Simulation summary

formula & functional & density of states within about 0.2 eV of the Fermi level [states/eV per atom] & mean Fermi velocity [10⁵ m/s] \\
\hline
B2 RhIn & r²SCAN & 0.524 & 4.003 \\